Simulation summary

Compound, Space group, Case, Method, Density of states within about 0.4 eV of the Fermi level [states/eV per atom]
hexagonal Ca₂PdCuP₂, P6̄m2, "neutral oxygen interstitial, 24-atom cell", AM05, 0.230